Simulation summary

LiBrF6 (space group R-3, rhombohedral); vdW-DF-C09 (remark: doubtful: it relaxed to a cell whose proportions differ from the given one's by over 8%); directional harmonic mean hole mass ⟨1/mh*⟩⁻¹ 3.735 m0; C11 26.18 GPa; C12 15.52 GPa; C13 19.19 GPa; C33 59.74 GPa